First-principles data

[DFT-HSE06] h-BN (space group P63/mmc), Al on B's site next to B on N's site, at the measured lattice, charge +3, spin 1/2, about Cs symmetry, nucleus: B with 3 N at 1.42 to 1.51 Å, 2.55 Å from the atom with the most spin, mean of 2 alike: C_Q(¹¹B) = 3.66 MHz, EFG asymmetry parameter η = 0.45, Voronoi spin population of the atom = 0.015 electrons, s-projected spin magnetization within the atom's PAW sphere = 0.004 electrons, p-orbital spin population in the atom's PAW sphere = 0.009 electrons